Simulation summary

In vacancy in the interface region of Al2O3 on In-terminated InP(001), 9.4 Å into the InP from interface 2, the lower cation-terminated (001) face of InP against Al2O3, at a site bonded to 4 P / DFT-HSE06 (remark: one site in one model; a metastable level; the defect moves or rebonds away from this site; this method missed its lab check) / thermodynamic charge-state transition energy (+1/0) from the valence band top of InP: 1.23 eV / CTL (+1/0) depth below the InP CBM: 0.09 eV / trap energy ET − EV for the +1/0 transition, with respect to the a-Al2O3 valence band: 2.46 eV / EC − Et (+1/0, a-Al2O3): 2.98 eV / thermodynamic charge-state transition energy (0/-1) from the valence band top of InP: 1.30 eV / CTL (0/-1) depth below the InP CBM: 0.02 eV